formula; case; functional; remark; energy relative to 1 perovskite SrHfO3 + 1 rock-salt SrO [meV per formula unit]
Ruddlesden–Popper (RP) compound Sr₂HfO₄; cell relaxed at zero pressure; r²SCAN+rVV10; not checked against measurements; 113.3